In1 Mn4 Nb1 (space group F-43m, No. 216), neutral indium vacancy (V_{In}), pure-element reservoirs, 24-atom supercell by PET-OMat-S (machine-learned potential) => defect formation enthalpy ΔH_f 2.74 eV
Ag5Se (space group P-62m), neutral Se vacancy, 36-atom cell, Ag-rich by GGA-PBEsol (remark: doubtful) => defect formation enthalpy ΔH_f 1.09 eV